Calculated properties

(111) crystal plane of beta-phase PbF₂, as a surface, ligand transfer F* + HCl → Cl* + HF, which hands Cl to a top Pb atom (originally bonded to 7 F), surface area of 1.35 nm² per cell / HSE06-D3(BJ)//r2SCAN+rVV10 (remark: r2SCAN+rVV10 missed its lab check on barriers; a higher saddle may lie on the way; may include a rearrangement of the surface; no saddle was found; other bonds change too) / activation barrier (from the start of the path) 0.64 eV
the gas-phase ligand exchange HfH2Cl2 + SiH4 → HfH3Cl + SiH3Cl / CCSD(T)//ωB97X-D3(BJ) (remark: not checked against measurements) / reaction enthalpy at 298 K 137.6 kJ/mol
amorphous 4:1:1 indium-gallium-zinc oxide, Zn atom (bonded to 4 O; to 5 O without the defect; 2.51 Å from the defect) at an O vacancy (charge +2; the missing O was bonded to 3 In and 2 Zn; nearest metals In at 2.3 Å, Zn at 2.5 Å, In at 2.5 Å, Zn at 2.5 Å and In at 2.6 Å) / r2SCAN (remark: not checked against measurements; a learned potential made the glass; includes a lasting rearrangement of the glass; without the cell's charged background, about 0.2 eV higher per unit of positive charge; with the core hole its sign may differ) / initial-state Zn 1s binding-energy shift (relative to its element's mean in the defect-free film) 0.17 eV / initial-state Zn 1s binding-energy shift (relative to the same atom without the defect) 0.32 eV
CdTe (cadmium telluride), substitutional carbon impurity at the cadmium site / G0W0@r2SCAN + r2SCAN+rVV10 relaxation energies (remark: spin-orbit coupling matters here, and is left out; not converged with the cell's size; not checked against measurements) / transition level above valence band (+1/0) 0.73 eV
3C-SiC in F-43m, Mn on Si's site, 3C polytype, charge +1, spin 1, about Td symmetry, nucleus: C with 4 Si at 1.88 to 1.89 Å, 3.62 Å from the atom with the most spin, mean of 12 alike / DD-PBE0 on HSE06 geometries (remark: may be spin-contaminated) / isotropic ¹³C hyperfine coupling a 0.42 MHz / axial ¹³C hyperfine coupling b (A∥ = a + 2b) 0.54 MHz / net spin on the atom (in its Voronoi cell) 0.000 electrons
hydrogen interstitial defect in amorphous In-Ga-Mg oxide of metal composition In:Ga:Mg = 1:1:1, Fermi energy at EC, chemical potential set by ½H₂ / r2SCAN (remark: a learned potential made the glass; not checked against measurements) / standard deviation over sites of the formation energy (charge +1) 0.27 eV / standard deviation over sites of the formation energy (charge -1, counting only the hydride at -1) 0.24 eV
rhombohedral LN in R3c, #161, substitutional sodium impurity at the niobium site / DD-RSH-CAM (remark: the carriers may be the host's own; a charge may not be stable) / highest stable charge 4 e
PH₃ adsorption on AlN(0001) with F coverage of three quarters relative to the top Al atoms, molecular adsorption, coverage 1.00 nm⁻² / r2SCAN+rVV10 (remark: the slab has an unscreened polarization field; a bond of the surface opens) / deformation energy of the surface 0.57 eV / deformation energy of the adsorbate 0.23 eV / interaction energy of the deformed adsorbate and surface -2.64 eV / nonlocal dispersion term of the adsorption energy -0.16 eV / zero-point energy change on adsorption 0.12 eV / highest harmonic wavenumber of the adsorbate 2533 cm-1
alpha-aluminium oxide in R3̄c, #167, defect pair of a substitutional zirconium impurity at the aluminum site and a substitutional magnesium impurity at the aluminum site, charge +1, spin 1/2, about C1 symmetry, nucleus: Mg with 6 O at 1.89 to 2.37 Å, part of the defect, 2.37 Å from the atom with the most spin / DD-PBE0 on HSE06 geometries / quadrupole coupling eQVzz/h of ²⁵Mg 11.0 MHz / net spin on the atom (in its Voronoi cell) 0.005 electrons
initial complex formed between WO(OH)Cl₃ and H₂O in the gas phase before protolytic cleavage to WO(OH)₂Cl₂ and HCl, spin-zero state / r2SCAN-D4//ωB97X-D3(BJ) (remark: not checked against measurements) / enthalpy at 298 K relative to the separated reactants -66.2 kJ/mol
amorphous GeSe2, reaction Se-Se + HBr → Se-Br + H-Se of one molecule with one Se-Se bond, at one 2.34 Å bond picked as typical, with the attacked Se bonded to 1 Se and 1 Ge, and the leaving Se to 1 Se and 1 Ge at an angle of 102° to the bond, at the transition state / r2SCAN+rVV10 (remark: a learned potential made the glass; the highest of 2 saddles; the attacked bond doesn't fully break) / Bader charge of the attacked Se -0.20 e / Bader charge of the leaving Se 0.20 e / Bader charge of the molecule's Br -0.53 e / Bader charge of the transferred H 0.06 e
Ge(SiH₃)₂(OH)-SiH₃ + HF₂⁻ + NH₄⁺ reaction (aqueous, Ge-Si cleavage, SiGe cluster model), 3 additional explicit water molecules, 1 M preassociated etchant, direct pathway without adduct formation / LC-ωPBE-D3(BJ)/SMD//B3LYP-D4 (remark: this method missed its lab check; in ωB97M-V/SMD it lies below a neighboring minimum, so is no barrier from that side) / Gibbs energy of the second transition state relative to the separated reactants (2 H transfers, 25 °C) 161.8 kJ/mol
Al₃Ti (titanium trialuminide) in I4/mmm, #139, free-standing (101) slab, 2.88 nm thick,, D022, 33 layers thick, both faces Al-terminated, termination plane 0.87 Å over the next Al layer / PBEsol on rescaled r2SCAN geometries (remark: not checked against measurements) / excess energy over the bulk crystal (0 K, surplus atoms referred to Al metal) 0.114 eV/atom / excess energy per nominal surface area (0 K, surplus atoms referred to Al metal) 1.69 J/m²
c-boron nitride, defect pair of a substitutional oxygen impurity at the nitrogen site and a substitutional beryllium impurity at the boron site, charge 0, atom: N with 3 B at 1.52 to 1.54 Å and 1 Be at 1.63 Å, 1.6 Å from the defect / HSE06 ΔSCF on r2SCAN geometries (remark: such values missed their lab check) / core-level N 1s binding-energy shift (relative to the perfect crystal) -0.95 eV
bare Si(100), with buckled dimers (p(2×2)), band of the bend of CH bonded to two C and Hf (mixed with the C-C stretch of CH bonded to two C and Hf; the 4th highest in wavenumber of 6 such; 2 modes per cell) at the reacting site after the step HfCp(NMe2)3 → Hf(C5H5)(NMe2)2* + NMe2*, 1.2 nm² cell / r2SCAN+rVV10 (remark: the product may have lower forms) / harmonic wavenumber (intensity-weighted mean) 1031 cm-1 / harmonic wavenumber with D in place of H 787 cm-1
aqueous cleavage of the Si-N bond of SiCl(OH)2-NHSiH3 (a cluster model of nitride with leftover Cl) by H2F3⁻, 1 M etchant, 3 more waters treated explicitly, associative channel / ωB97M-V/SMD//B3LYP-D4 (remark: this method missed its lab check) / electronic energy of the reactant complex relative to the separated reactants -58.9 kJ/mol / electronic energy of the first transition state relative to the separated reactants (Si-F forms and H transfer) -36.6 kJ/mol / electronic energy of the first intermediate relative to the separated reactants (adduct) -81.4 kJ/mol / electronic energy of the second transition state relative to the separated reactants (H transfer) -63.3 kJ/mol / electronic energy of the second intermediate relative to the separated reactants (adduct) -97.7 kJ/mol / electronic energy of the third transition state relative to the separated reactants (Si-N breaks) -79.2 kJ/mol